{"compound": "Rh2Si", "space_group": "Pnma", "method": "B3LYP", "μ_spin(Rh) [μ_B]": 0.20}